Simulation summary

Calculations on a freestanding sheet of GeSc2Se4 (-1.5% equibiaxial in-plane strain) with rev-vdW-DF2 yield a calculated minimum direct band gap of 0.786 eV. Calculations on HfN (P63/mmc) with r²SCAN+rVV10 yield an average DOS within approximately ±0.2 eV of the Fermi level of 0.312 states/eV per atom and an average electron speed at the Fermi level of 6.425 10⁵ m/s. Calculations on tetragonal LiScCoF6 (P42nm) with PBE+U yield a maximum site-projected spin moment of 2.800 μ_B. Calculations on monoclinic ScGaO3 (Cm) with r²SCAN+D3(BJ) (remark: doubtful) yield a directional harmonic mean hole mass ⟨1/mh*⟩⁻¹ of 1.953 mₑ. With GGA-PBE, we obtain for tetragonal Y2TiAlO6 (P4/mmm) an average DOS within approximately ±0.2 eV of the Fermi level of 0.316 states/eV per atom. With GGA-PBE, we obtain for rhombohedral perovskite caesium germanium chloride (ε_[1-100] = +1.5%, uniaxial) a c of 9.667 Å, a theoretical density of 3.061 g/cm3, a mean distance to the closest neighbouring atom of 2.700 Å, a shortest center-to-vertex distance in the Cs coordination polyhedron of 3.869 Å, a distance from cesium to the furthest atom in its first coordination sphere of 3.973 Å and an average transverse strain of -0.425 %. In the lab, unstrained CsGeCl3 (hexagonal) shows a density of 3.15 g/cm³ (298 K). With SevenNet-0 (machine-learned potential), we obtain for monoclinic CoPt3Ni4Si8 (Cm) a formation energy per atom of -0.59 eV atom⁻¹. With GGA-PBE, we obtain for cubic double perovskite Cs2NaBiI6 (+1.5% biaxial (111) strain at constant perpendicular cell length) (remark: doubtful) a directional harmonic mean hole mass ⟨1/mh*⟩⁻¹ of 1.119 mₑ.